{"compound": "gaseous Al(O2CH)3", "system": "name: tris(formato)aluminium", "method": "binary-encounter-Bethe (BEB) theory on G0W0 levels//ωB97X-D3(BJ)", "remark": "not checked against measurements", "total cross section for ionization by electron impact at 15 eV [Å²]": 1.01, "total cross section for ionization by electron impact at 20 eV [Å²]": 3.85, "total cross section for ionization by electron impact at 30 eV [Å²]": 9.12, "total cross section for ionization by electron impact at 50 eV [Å²]": 14.5, "total cross section for ionization by electron impact at 70 eV [Å²]": 16.3, "total cross section for ionization by electron impact at 100 eV [Å²]": 16.8}
{"compound": "gaseous CF3COF", "system": "name: trifluoroacetyl fluoride", "method": "binary-encounter-Bethe (BEB) theory on G0W0 levels//ωB97X-D3(BJ)", "remark": "not checked against measurements", "total cross section for ionization by electron impact at 15 eV [Å²]": 0.0729, "total cross section for ionization by electron impact at 20 eV [Å²]": 0.895, "total cross section for ionization by electron impact at 30 eV [Å²]": 3.44, "total cross section for ionization by electron impact at 50 eV [Å²]": 6.53, "total cross section for ionization by electron impact at 70 eV [Å²]": 7.93, "total cross section for ionization by electron impact at 100 eV [Å²]": 8.63}